Q: What does optB88-vdW give for HgP₂ [No. 33] (uniaxially strained by -0.75% along [001])?
A: The cell volume per atom is 23.3 Å³ per atom.

Q: What does PBEsol give for CsTlGeCl5Br [Imm2]?
A: The cell volume per atom is 28.2 Å³ per atom.

Task: estimate the BLYP result for Mo₂SrSi₂C [No. 123].
Answer: cell volume per atom 17.5 Å³ per atom

Task: estimate the PBEsol result for Ga₄BSb₅ [No. 119].
Answer: cell volume per atom 26.1 Å³ per atom

Task: estimate the PET-OMat-S (machine-learned potential) result for SnZnNa₂Se₂S₂ [No. 5].
Answer: cell volume per atom 27.5 Å³ per atom

Q: What does r2SCAN give for VTa₂Ge₆ [No. 21]?
A: The cell volume per atom is 15.5 Å³ per atom.

Q: What does MACE-MPA-0 (machine-learned potential) give for MgRb₂GeTe₄ [No. 121] ((100)-plane biaxial strain: -1.6%)?
A: The cell volume per atom is 37.0 Å³ per atom.

Q: What does LDA+U give for Ti₃SO₅ [No. 157]?
A: The cell volume per atom is 13.8 Å³ per atom.

Task: estimate the rSCAN result for Ga₂AgZr [No. 123].
Answer: cell volume per atom 17.4 Å³ per atom

Q: What does r2SCAN+D3(BJ) give for NaAgF2 [P21/m] (+2% uniaxial strain along [100])?
A: The cell volume per atom is 13.2 Å³ per atom.

Task: estimate the rVV10 result for Mg₂CaNP [No. 123].
Answer: cell volume per atom 16.9 Å³ per atom

Task: estimate the PET-OMAD-S (machine-learned potential) result for GaNb₅ [No. 65].
Answer: cell volume per atom 17.1 Å³ per atom

Q: What does LDA give for SnPb₃Se₄ [No. 166]?
A: The cell volume per atom is 26.7 Å³ per atom.

Task: estimate the r2SCAN+SOC result for In3GaN2SbAs [Cm].
Answer: cell volume per atom 21.0 Å³ per atom

Task: estimate the GAM result for SrCa2Se3 [P-3m1].
Answer: cell volume per atom 29.1 Å³ per atom

Task: estimate the PET-OMat-S (machine-learned potential) result for Ga₄Pd₃Y [No. 123].
Answer: cell volume per atom 18.7 Å³ per atom

Task: estimate the PET-OMAD-S (machine-learned potential) result for Ga₆InP₇ [No. 160] (6 GPa).
Answer: cell volume per atom 19.5 Å³ per atom

Task: estimate the PBEsol result for TiVW [P4/nmm].
Answer: cell volume per atom 14.9 Å³ per atom

Task: estimate the vdW-DF3-opt1 result for AlIn₃P₃As [No. 25].
Answer: cell volume per atom 24.9 Å³ per atom

Task: estimate the PBEsol result for MgAs2O4 [C2/m] (remark: doubtful: two programs disagree under PBEsol).
Answer: cell volume per atom 14.2 Å³ per atom

Q: What does r2SCAN give for Li₄Pt₂Ba [No. 139]?
A: The cell volume per atom is 17.5 Å³ per atom.

Task: estimate the LDA result for In₂Ni₆C [No. 225].
Answer: cell volume per atom 11.3 Å³ per atom

Task: estimate the PBEsol result for La4Pt4Bi3Sb [Imm2].
Answer: cell volume per atom 25.5 Å³ per atom

Task: estimate the WC result for CuPtSr₂As₂ [No. 187].
Answer: cell volume per atom 22.7 Å³ per atom